DFT results

Task: estimate the r2SCAN+rVV10 result for the reaction GeH3SiH3(g) → GeH3* + SiH3* (dissociative adsorption) at the two atoms of one dimer (bare Ge and bare Ge) on otherwise H-terminated Ge(001)-(2×1) (2.56 nm² surface cell).
Answer: product-state bond length of the newly formed Ge–Ge bond 2.42 Å and Si–Ge distance for the bond formed in the reaction, in the product 2.37 Å